We ran r2SCAN+rVV10 on the reaction Si-H* + HfCp2Cl2 → Si-Cl* + HfH(C5H5)2Cl (HfCp2Cl2 = dichlorobis(cyclopentadienyl)hafnium) on Si(100)-(2×1), with one H on each dimer atom (1.18 nm² cell) and found that its length of the new Si-Cl bond in the product is 2.08 Å.

We ran r2SCAN+rVV10 on the etch step (*O)3Si(CH3) + HCl(g) → (*O)2SiCl(CH3) + *OH (HCl breaking the Si-O back bond) on hydroxylated α-cristobalite SiO₂(101) (4.9 OH/nm², single silanols) (1.63 nm² surface cell) and found that its length of the new Si-Cl bond in the product is 2.09 Å and its length of the new O-H bond in the product is 0.96 Å.